Computed values

At the CCSD(T)//ωB97X-D3(BJ) level, the gas-phase dissociative ionization e⁻ + GeMe3(NMe2) → GeMe3⁺ + NMe2 + 2 e⁻ (remark: not checked against measurements) shows a thermochemical threshold E_th(0 K) of 9.69 eV.